MgLaRhSi2 (space group I-4m2), (100) surface, 8.2 Å film by r2SCAN → DOS within ~0.2 eV of EF 0.614 states/eV per atom
Sc2MnGe2 (space group P4/mbm), (100) surface, 9.8 Å film by PBEsol (remark: not the ground state) → DOS within ~0.2 eV of EF 0.928 states/eV per atom, spin polarization around the Fermi energy -33.76 %, max. atomic spin moment ms 3.352 Bohr magnetons
TiIn2 (space group Cmmm), (100) surface, 4.2 Å film by r2SCAN → DOS within ~0.2 eV of EF 1.155 states/eV per atom
MnFe3PtPd (space group Pmm2), (110) surface, 4.3 Å film by vdW-DF → DOS within ~0.2 eV of EF 0.861 states/eV per atom, spin polarization around the Fermi energy -59.48 %, max. atomic spin moment ms 3.946 Bohr magnetons
Zr2AuB2 (space group Cmmm), (110) slab, 12.2 Å thick film by r2SCAN → DOS within ~0.2 eV of EF 0.436 states/eV per atom
Hf3NiGe2 (space group Pnma), (100) slab, 5.3 Å thick film by r2SCAN → DOS within ~0.2 eV of EF 0.738 states/eV per atom
Ta5W2 (space group R-3m), (0001) slab, 13.0 Å thick film by HISS → DOS within ~0.2 eV of EF 0.892 states/eV per atom
Sc2S (space group P6_3/mmc), (10-10) slab, 8.9 Å thick film by PBEsol → DOS within ~0.2 eV of EF 1.210 states/eV per atom
Y2Ni2Se (space group R-3m), (10-11) surface, 13.4 Å film by HSE06 → DOS within ~0.2 eV of EF 0.354 states/eV per atom, spin polarization around the Fermi energy 10.38 %, max. atomic spin moment ms 0.606 Bohr magnetons
Mg2PtSn (space group P6_3/mmc) by r2SCAN → DOS within ~0.2 eV of EF 0.186 states/eV per atom
CaCoSb2 (space group P4/nmm), (100) slab, 8.5 Å thick film by HSE06 → DOS within ~0.2 eV of EF 0.250 states/eV per atom, spin polarization around the Fermi energy 10.08 %, max. atomic spin moment ms 2.000 Bohr magnetons
PtNi3 (space group R-3m), (11-20) surface, 5.2 Å film by PBEsol → DOS within ~0.2 eV of EF 1.878 states/eV per atom, spin polarization around the Fermi energy -81.82 %, max. atomic spin moment ms 0.841 Bohr magnetons
Mn2CoAl (space group P4mm), (110) slab, 4.0 Å thick film by r2SCAN → DOS within ~0.2 eV of EF 0.559 states/eV per atom, max. atomic spin moment ms 3.829 Bohr magnetons
Ru4IrNiAl4 (space group P4mm) by LDA → DOS within ~0.2 eV of EF 0.820 states/eV per atom
TaWCr2 (space group Fm-3m), (110) slab, 8.6 Å thick film by r2SCAN+rVV10 → DOS within ~0.2 eV of EF 0.881 states/eV per atom
Ti2IrGe2 (space group P4/mnc), (100) slab, 12.8 Å thick film by r2SCAN → DOS within ~0.2 eV of EF 0.568 states/eV per atom